First-principles data

When Mg$_2$BaCs$_3$Br$_9$ (P$\bar{3}$m1, No. 164) is calculated with r2SCAN+rVV10, the nearest neighbours (Mg–Br) is 2.63 Å, the nearest neighbours (Ba–Br) is 3.08 Å and the nearest neighbours (Cs–Br) is 3.84 Å.

We ran r2SCAN on NiRhSn2 (Pnnm) and found that its nearest neighbours (Ni–Sn) is 2.63 Å and its nearest neighbours (Rh–Sn) is 2.64 Å.

We ran r2SCAN on Rh$_4$Ba$_2$Ge$_5$ (Cmcm, No. 63) and found that its nearest neighbours (Rh–Ge) is 2.38 Å and its nearest neighbours (Ba–Ge) is 3.36 Å.

We ran r2SCAN+U on MoInCa$_2$O$_6$ (P2$_1$/c, No. 14) and found that its nearest neighbours (Mo–O) is 1.91 Å, its nearest neighbours (In–O) is 2.14 Å and its nearest neighbours (Ca–O) is 2.30 Å.